{"compound": "β-Si3N4(0001) with NH2 and NH coverages of 6.0 and 6.0 nm⁻²", "system": "band of the Mo-N stretch of N bonded to Mo and Si (mixed with the Si-N stretch of N bonded to Mo and Si; twist of NH2 bonded to two Si; one mode per cell) at the reacting site before the step N-MoCl4* + NH3 → N-MoCl3(NH2)* + HCl (earlier: MoCl5 binds at N-H and loses Cl as HCl; one surface proton had also moved), computational cell 1.5 nm² in area", "method": "DFT (PBEsol)", "remark": "not checked against measurements", "infrared intensity per cell for polarization perpendicular to the surface [km/mol]": 130}
{"compound": "α-cristobalite SiO2(101) with 4.9 single silanols per nm²", "system": "band of the Si-O stretch of OH bonded to Hf and Si (one mode per cell) at the reacting site after the step O-HfCl2(OH)* + H2O → O-HfCl(OH)2* + HCl (earlier: HfCl4 binds at O-H and loses Cl as HCl, then H2O replaces the grafted group's Cl with OH, releasing HCl), 1.6 nm² cell", "method": "DFT (PBEsol)", "remark": "not checked against measurements; the product may have lower forms; rough, from few k-points", "IR intensity per cell summed over both in-plane directions [km/mol]": 190}
{"compound": "amorphous InGaZnO4 with 6.9 OH per nm²", "system": "band of the Ga-O stretch of OH bonded to Ga (the higher in wavenumber of 2 such; one mode per cell) at the reacting site before the step O-H* + Si(OEt)4 → O-Si(OEt)3* + EtOH, 1.2 nm² cell", "method": "rev-vdW-DF2", "remark": "not checked against measurements; one small patch, and a learned potential made the glass", "infrared intensity per cell for polarization perpendicular to the surface [km/mol]": 26}
{"compound": "Si(110) slab with H atoms on the remaining surface sites", "system": "band of the symmetric Ge-H stretch of GeH3 bonded to Ge (2 modes per cell) at the reacting site after the step Ge2H6(g) → GeH3* + GeH3* (at two bonded surface atoms (bare Ge and bare Ge)), computational cell 1.3 nm² in area", "method": "rev-vdW-DF2", "remark": "not checked against measurements; the product may have lower forms", "infrared intensity per cell for polarization perpendicular to the surface [km/mol]": 66}
{"compound": "hydroxylated monoclinic HfO2(-111), with 2.3 terminal OH and 2.3 bridging OH per nm²", "system": "band of the wag of CH2 bonded to Al and C (mixed with the rock of CH3 bonded to C; 2 modes per cell) at the reacting site after the step O-H* + AlEt3 → O-AlEt2* + C2H6, 1.3 nm² cell", "method": "DFT (PBEsol)", "remark": "not checked against measurements; the product may have lower forms", "infrared intensity per cell for polarization perpendicular to the surface [km/mol]": 3.7}
{"compound": "OH-terminated α-Al2O3(0001) with 15.3 bridging OH nm⁻²", "system": "band of the antisymmetric Al-O stretch of OH bonded to two Al (one mode per cell) at the reacting site after the step O-H* + O-HfCl3* → (O)2HfCl2* + HCl (earlier: HfCl4 binds at O-H and loses Cl as HCl), computational cell 1.4 nm² in area", "method": "r²SCAN+rVV10", "remark": "not checked against measurements; the product may have lower forms; less sure, as it couples to atoms that were held", "infrared intensity per cell for polarization perpendicular to the surface [km/mol]": 4.5}